Ge in Fd-3m, #227, V_Ge at a 30° Shockley partial, Burgers vector 1/6⟨112⟩, line along ⟨110⟩, glide plane (111), core structure: glide set, with its core atoms paired along the line, one defect per 16.1 Å of line by HSE06 on r2SCAN geometries (remark: the same calculation in r2SCAN missed its lab check in Si; an electronic state is unsure) -> defect–dislocation interaction energy, attraction counted as positive, Fermi energy 0.11 eV above the valence band edge 1.46 eV, defect–dislocation interaction energy, attraction counted as positive, Fermi energy 0.61 eV above the valence band edge 1.17 eV
Si in Fd-3m, #227, interstitial carbon atom at a 30° Shockley partial dislocation, Burgers vector 1/6⟨112⟩, line along ⟨110⟩, glide plane (111), core structure: glide set, with its core atoms paired along the line, one defect per 15.4 Å of line by HSE06 on r2SCAN geometries (remark: the same calculation in r2SCAN missed its lab check) -> defect–dislocation interaction energy, attraction counted as positive, Fermi energy 0.16 eV above the valence band edge 1.42 eV, defect–dislocation interaction energy, attraction counted as positive, Fermi energy 1.11 eV above the valence band edge 1.49 eV
GaN in P63mc, #186, Mg interstitial at a threading edge dislocation, Burgers vector 1/3⟨11-20⟩, line along [0001], glide plane (1-100), core structure: 5/7 ring, one defect per 10.4 Å of line by DFT (r2SCAN) (remark: this method missed its lab check in Si; the core shifts or is rebuilt, so it depends on the defects' spacing) -> binding energy to the dislocation, positive if they attract, Fermi level 51% of the way up the gap, charge 0 at the core and +2 in the bulk 4.42 eV, dislocation binding energy of the defect with charge +2, positive if attractive 3.52 eV
AlN in P63mc, #186, Mg substituting for Al at an a-type threading edge dislocation (TED), Burgers vector 1/3⟨11-20⟩, line along [0001], glide plane (1-100), core structure: 4 ring, one defect per 10.0 Å of line by DFT (r2SCAN) (remark: this method missed its lab check in Si; the clean core has a lower form, which was corrected for) -> dislocation binding energy of the defect with charge -1, positive if attractive 1.60 eV, dislocation binding energy of the defect with charge 0, positive if attractive 2.21 eV
SiC in P63mc, #186, carbon interstitial at the 30-degree C-core basal-plane Shockley partial, 4H polytype, Burgers vector 1/3⟨1-100⟩, line along ⟨11-20⟩, glide plane (0001), core structure: glide set, with its core atoms paired along the line, one defect per 12.3 Å of line by HSE06 on r2SCAN geometries (remark: the same calculation in r2SCAN missed its lab check in Si; the core shifts or is rebuilt, so it depends on the defects' spacing) -> defect–dislocation interaction energy, attraction counted as positive, Fermi energy 0.46 eV above the valence band edge 4.10 eV, defect–dislocation interaction energy, attraction counted as positive, Fermi energy 2.39 eV above the valence band edge 4.82 eV
Rh in Fm-3m, #225, Cu_Rh at the 1/2⟨110⟩ edge dislocation, Burgers vector 1/2⟨110⟩, line along ⟨112⟩, glide plane (111), one defect per 9.3 Å of line by r2SCAN on PBEsol geometries (remark: this method missed its lab check in other metals) -> segregation energy to the dislocation, sign chosen so that positive means attraction 0.34 eV
GaAs in F-43m, #216, Cu_i at the 90° As-core Shockley partial, Burgers vector 1/6⟨112⟩, line along ⟨110⟩, glide plane (111), core structure: glide set, with the double-period reconstruction, one defect per 16.0 Å of line by HSE06 on r2SCAN geometries (remark: the same calculation in r2SCAN missed its lab check in Si; includes the potential of a charged line, which depends on the cell) -> dislocation binding energy with the Fermi level at the middle of the band gap, positive if attractive, defect charge +1 in the bulk and -1 at the dislocation core 0.82 eV, dislocation binding energy of the defect with charge +1, positive if attractive 0.08 eV
Mo in Im-3m, #229, 1/2⟨111⟩ edge dislocation with an Mo interstitial, Burgers vector 1/2⟨111⟩, line along ⟨112⟩, glide plane (110), one defect per 7.7 Å of line by r2SCAN on PBEsol geometries (remark: this method missed its lab check in other metals; may not be converged with the cell's size) -> segregation energy to the dislocation, sign chosen so that positive means attraction 6.67 eV